Calculated properties

Formula, Symmetry, Case, Method, Remark, Result, experiment
AlBPN, "I212121, no. 24", -, GW (G0W0@PBE), -, computed bandgap energy 1.3 eV, -
Ni-Cu compound NiCu5, "C2/m, no. 12", "(100) surface plane, film 8.2 angstroms in thickness", DFT (r2SCAN), -, surface energy σ 1.6 J/m², -
B3 aluminum arsenide, -, -, DFT (PBEsol), -, unit-cell edge length a 5.681 Å; density 3.691 g cm⁻³; nearest-neighbor distance averaged over all atoms 2.460 Å; shortest interatomic distance 2.460 Å, "a = 5.662 Å (cubic), density = 3.76 g/cm³ (cubic, 300 K)"
Nb-Co-Sn compound NbCoSn, "I-4m2, no. 119", "Pt_Co, -1.5% (001) epitaxial strain, dopant fraction 1/8", DFT (PBEsol), doubtful, total magnetic moment per cell 0.467 μ_B; highest spin moment of any atom 0.066 μ_B, -
Ga3AlP2As2, Cm, "(010) surface, 8.0 Å film", PBEsol+D3, -, valence band maximum below the vacuum level 5.2 eV, -
LaY2TaO7, Cmcm, -, DFT (r2SCAN), -, density 6.721 g cm⁻³; nearest-neighbor distance averaged over all atoms 2.100 Å; unit-cell edge length a 10.65 Å; b 7.451 Å; unit cell dimension c 7.595 Å; mean interatomic distance between lanthanum and its 4 nearest neighbouring atoms 2.425 Å, -
Li-Rh compound LiRh, "P-6m2, no. 187", -, DFT (PBE), doubtful, "near-Fermi-level density of states (DOS, window half-width ≈ 0.4 eV) 0.664 states/eV per atom", -
ordered BaHf0.5Zr0.5O3, "P4/mmm, no. 123", "neutral v_Hf, periodic cell with 40 atoms", WC, "doubtful: the moment doesn't fit the electron count, so bands are partly filled on this k-mesh", total magnetic moment per cell 3.773 μ_B; highest spin moment of any atom 0.454 μ_B, -
Sc3Cd, P63/mmc, "(0001) surface, 13.0 Å film", DFT (PBEsol), -, "near-Fermi-level density of states (DOS, window half-width ≈ 0.2 eV) 1.753 states/eV per atom", -
γ′-AlCo3, -, -, DFT (PBEsol), -, Poisson's ratio (Voigt–Reuss–Hill average) 0.385, -
Zr-Ti-Nb compound Zr2TiNb3, "P-6m2, no. 187", -, optB88-vdW, doubtful: it includes the strain energy of another functional's geometry, ΔHf 0.2 eV atom⁻¹, -
magnesium silver copper arsenide Mg2AgCuAs2, "P-4m2, no. 115", "(001) surface plane, film 19.9 angstroms in thickness", DFT (PBE), -, nearest-neighbor distance averaged over all atoms 2.717 Å; separation of the film's two opposite outermost atomic planes 17.28 Å; shortest interatomic distance 2.659 Å, -
hafnium orthosilicate, "P63mc, no. 186", -, DFT (PBE), -, computed lowest direct bandgap 4.818 eV, -
4H-tin(IV) sulfide, -, "isolated sheet, number of layers: 1", PBE+D3, -, conduction band minimum below the vacuum level 5.2 eV, "SnS2 (P-3m1): electron affinity = 4.16 eV (single crystal, 300 K, slight surface contamination, possible band bending, XPS and IPES)"
tantalum tungsten molybdenum nitride TaWMo2N4, "P3m1, no. 156", "neutral Mo_Ta, 32-site supercell, all Δμ = 0 relative to the elemental phases", DFT (PBEsol), -, energy of formation 1.1 eV, -
scheelite-type PWO(001) surface, -, film 12.2 angstroms in thickness, DFT (PBE), -, nearest-neighbor distance averaged over all atoms 1.931 Å; separation of the film's two opposite outermost atomic planes 10.98 Å; shortest interatomic distance 1.772 Å, -